Computed values

HSE06 ΔSCF on r²SCAN geometries run on a-In–Ga–Zn–O with cation ratio In:Ga:Zn = 3:2:1, In atom (neighbours O at 2.05, 2.11, 2.11, 2.22 and 2.26 Å; nearest metal Ga at 2.91 Å; 2.28 Å from the defect) at an O vacancy (charge +2; the missing O was bonded to 1 In and 2 Ga; nearest metals In at 2.3 Å, Ga at 2.3 Å, Ga at 2.4 Å, In at 2.9 Å and In at 3.4 Å) (remark: not checked against measurements; a learned potential made the glass; includes a lasting rearrangement of the glass; without the cell's charged background, about 0.2 eV higher per unit of positive charge) finished: In 3d binding energy relative to the average for indium in the defect-free film = 0.58 eV
r²SCAN+rVV10 run on La2Si2O7 in the amorphous state, one N2 molecule, at one cell's bottleneck, in a ring of 4 La, 1 Si and 5 O atoms, centred 0.95 Å from the nearest atom of the undisturbed glass, closest contact N to O 2.40 Å (remark: a learned potential made the glass; bonds of the glass change; a lower path may be missing) finished: site-to-site jump distance across the barrier = 5.9 Å, largest net atomic displacement in the glass network on barrier crossing = 0.3 Å, Em of that single hop from its higher-energy site (coarser settings) = 1.10 eV, energy barrier for that single jump from its lower-energy side at coarser settings = 1.57 eV
PBEsol on HSE06 geometries run on wurtzite aluminium nitride (P6_3mc, no. 186), complex formed by a scandium substitutional on aluminum and a germanium substitutional on aluminum, charge 0, spin 1/2, about C1 symmetry, nucleus: Al with 4 N at 1.87 to 1.90 Å, 3.17 Å from the atom with the most spin (remark: this charge is never the stable one) finished: ²⁷Al CQ = -2.20 MHz, spin density integrated over the atom's Voronoi cell = 0.011 electrons
HSE06 on r²SCAN geometries run on Si3Ge (P-4m2) with a substitutional B concentration of 3.8×10²⁰/cm³ (1.04% of Si lattice sites), ordered alloy, periodic array of neutral dopants, site beside 4 Si, at the undoped r2SCAN lattice, site symmetry -42m, no spin-orbit coupling (remark: not checked against measurements) finished: computed EC − EV of the undoped host = 0.905 eV
PBE0-D3(BJ)//ωB97X-D3(BJ) run on gas-phase dissociation Co(vtms)(CO)(NO) → Co(CO)(NO) + SiMe3(vinyl), vtms: vinyltrimethylsilane (remark: not checked against measurements) finished: bond dissociation energy at 0 K = 1.59 eV
r²SCAN+rVV10//rev-vdW-DF2 run on cyclo[CH(CH3)CH2CH2CH2CH2]* → cyclo[C(CH3)CH2CH2CH2CH2]* + H* on Rh(100) (remark: the same calculation in rev-vdW-DF2 missed its lab check) finished: activation energy from the adsorbed reactant = 0.55 eV, saddle-point energy with respect to the gaseous reactant = -0.43 eV
HSE06 ΔSCF on r²SCAN geometries run on amorphous In-Ga oxide (In:Ga = 3:1), Ga atom (with a share of the trapped electrons; neighbours O at 1.84, 1.94 and 1.95 Å; nearest metal Ga at 2.56 Å; 1.67 Å from the defect) at an O vacancy (charge 0; the missing O was bonded to 2 In and 2 Ga; nearest metals Ga at 1.5 Å, Ga at 1.7 Å, In at 2.5 Å, In at 2.7 Å and In at 3.6 Å) (remark: not checked against measurements; a learned potential made the glass) finished: Ga 2p binding energy relative to the average for gallium in the defect-free film = -0.52 eV
HSE06 on r²SCAN geometries run on a-In–Ga–Zn–O with cation ratio In:Ga:Zn = 2:1:2, Ga atom (bonded to 4 O at 1.80 to 1.98 Å), defect-free, quenched sample 6 (remark: such values missed their lab check; a learned potential made the glass) finished: gallium-71 quadrupolar coupling C_Q = 29.9 MHz
DFT (r2SCAN) run on cubic Y2O3 (Ia-3), Pt migration by the interstitial mechanism, path: the lowest for long-range travel, charge 0 (remark: not checked against measurements) finished: activation barrier for hopping = 1.49 eV, migration volume ΔVm = ∂Em/∂P = -8.2 Å^3, strain derivative of the migration barrier for biaxial strain in the (001) plane (tensile positive), minimum over orientations = 6 meV/%, strain derivative of the migration barrier for biaxial strain in the (001) plane (tensile positive), maximum over orientations = 142 meV/%, lower limit over orientations of the slope of hopping barrier versus tensile strain, uniaxial loading along [110] = -78 meV/%, maximum strain derivative of the migration barrier over orientations, uniaxial stress along [110] (tensile strain positive) = 142 meV/%
DFT (r2SCAN) run on TaN (tantalum(III) nitride) (P-62m, no. 189), iodine in an interstitial position, most stable site, I takes a site of N and pushes that atom out, I next to 5 Ta and 5 N, host Ta/N displaced off the lattice sites finished: shortest I-Ta interatomic distance = 2.42 Å, shortest I-N interatomic distance = 2.70 Å, I offset from the closest perfect-lattice N position (a vacancy) = 0.59 Å, distance from I to the nearest Ta vacancy = 1.5 Å
DFT (r2SCAN) run on 4H-carborundum (P6_3mc, no. 186), complex formed by a phosphorus substitutional on silicon and a nitrogen substitutional on carbon, 4H polytype, charge 0, Cs symmetry, local vibrational mode: the 3rd highest of 3, mostly of atoms other than the defect's P and N, in a phonon gap finished: fraction of the mode's kinetic energy on a C atom 1.80 Å from the defect's P atom (largest fraction among 3 such atoms) = 0.23, 2nd highest kinetic energy distribution (KED) fraction among the 3 carbon atoms 1.80 Å from the defect's phosphorus = 0.19, squared amplitude of the normalised mass-weighted eigenvector on a C atom 1.80 Å from the defect P, 3rd largest of 3 such values = 0.13, squared amplitude of the normalised mass-weighted eigenvector on a Si atom 2.52 Å from the defect P, larger of 2 such values = 0.08, kinetic energy fraction of the mode localized on the smaller contributor of the 2 Si neighbors at 2.52 Å from the defect P = 0.06, fraction of the mode's kinetic energy on a Si atom 2.51 Å from the defect's P atom = 0.05
HSE06 + one-dimensional multiphonon theory run on monoclinic HfO2 (P21/c), C on O's site next to Sn on Hf's site, on the O site with 3 Hf neighbours at a mean 2.08 Å, net spin 2 μB at charge 0 and 1 μB at charge -1, in a metastable form at charge -1 (remark: one charge is never the lowest (negative U); the spin is unsure; such values missed their lab check badly, and real capture can be far faster) finished: direct NMP electron capture cross section, 300 K, charge state 0 = 6.7e-22 cm², direct NMP electron capture cross section, 150 K, charge state 0 = 8.9e-23 cm², direct NMP electron capture cross section, 450 K, charge state 0 = 5e-21 cm², electron capture coefficient Cn at 300 K by direct multiphonon capture, initial charge state 0 = 6.3e-15 cm³/s, activation energy of the electron capture cross-section near 300 K, charge state 0 = 0.11 eV
DFT-LDA run on Pca2₁ HfO2 with Mg on 3.12% and Mo on 3.12% of the cation sites, stress-free, one quasi-random Hf30MgMoO64 cell, uniform polarization reversal with the polar and spacer layers swapping roles (remark: the same calculation in r2SCAN+rVV10 missed its lab check; another path to the same state is lower; real films switch at far lower fields) finished: intrinsic Ec from the steepest slope of the path (forward) = 17.2 MV/cm, intrinsic coercive field for backward switching, from the steepest slope of the energy path = 17.6 MV/cm
optB88-vdW//rev-vdW-DF2 run on SiH3SiH2 on EtCp-covered Ni/Si-terminated NiSi(111) (1.9 EtCp per nm²), 1.54 nm² cell (remark: the same calculation in rev-vdW-DF2 missed its lab check on clean surfaces; the clean surface's cell may differ in width) finished: weakening of adsorption relative to the clean surface (positive if weaker) = -0.10 eV
rev-vdW-DF2//r²SCAN+rVV10 run on Ta(NMe2)5 adsorbed on fluorinated rutile TiO2(110), with 5.2 terminal F and 5.2 bridging F per nm², coverage 0.87 per nm², intact (remark: not checked against measurements; its spin isn't that in which it was relaxed; the gap nearly closes, so it's sensitive to the cell and method; depends on the slab's thickness; the surface is metastable, as it has a lower form; at best metastable, as a reacted form is lower in r2SCAN+rVV10) finished: adsorption energy E_ads (negative = exothermic) = -1.48 eV
HSE06 on r²SCAN+rVV10 geometries run on slab model of the antipolar orthorhombic Pbca ZrO2 (100) surface (free-standing, 6 cation layers), indexed on a 10.1 × 5.3 × 5.1 Å cell, with 2 H2O taken up on each face per 27 Å² cell (remark: the same calculation in r2SCAN+rVV10 missed its lab check; the bare film is only metastable) finished: ΔE per adsorbed H2O with respect to the clean film (negative when adsorption is favored) = -1.495 eV